Calculated properties

Compound & Symmetry & System & Theory & Remark & Workfunction [eV] & measured \\
\hline
cubic TiN & Fm$\bar{3}$m & (221) face, unreconstructed, vicinal to Ti-ended (111), second lowest-energy edge termination in PBEsol at midway chemical potentials, whose least coordinated atom is Ti with 2 neighbours, with 0.33 fewer N atoms per period than the crystal and its terraces would have & RPBE on rescaled PBEsol geometries & not checked against measurements & 3.8 & TiN (Fm-3m): work function = 4.7 eV \\
cubic Pt & Fm$\bar{3}$m & (132) face, unreconstructed, vicinal to (111) & RPBE on rescaled PBEsol geometries & not checked against measurements & 5.3 & Pt (Fm-3m): work function = 5.32 eV (Richardson plot, thermionic emission) \\